Computed values

Hf3Sc5As8 [R-3m] / r2SCAN meta-GGA / ρ 7.019 g cm⁻³ / average distance from each atom to its closest neighbor 2.715 Å / length of lattice vector a 7.684 Å / c-axis length 18.87 Å / average nearest-neighbor distance at the 6-coordinate As site 2.719 Å
Au2SrGeO4 [I222], uniaxial [010] strain of -3%, laterally clamped / r2SCAN meta-GGA / strain energy 6.457 meV per atom / uniaxial tensile stress (negative in compression) -3.938 GPa
Zn2SbFe3O8 [R-3m] / r2SCAN meta-GGA / compression modulus 166 GPa
CoVBaP2 [I-4m2] / MS-B86bl / DOS near EF (about ±0.2 eV) 0.681 states/eV per atom / near-EF spin polarization -12.02 % / max. atomic spin moment ms 1.199 Bohr magnetons
VMoCu14 [Imm2] / PET-OMat-S (machine-learned potential) (remark: without LO-TO splitting) / highest optical phonon frequency at Γ 254 1/cm
SnGa2Cu2 [P-3m1], in the unit cell of Rh2Ga2Sn / HSE06 hybrid DFT / DOS near EF (about ±0.2 eV) 0.264 states/eV per atom
magnesium orthosilicate (Mg2SiO4) [P-3m1], -1.5% strain applied along the [1-100] axis / rigid-ion Morse (force field) / strain energy 0.845 meV per atom / uniaxial tensile stress (negative in compression) -1.732 GPa
4H-germanium carbide / DFT (PBEsol) / conduction-band effective mass 0.35 m₀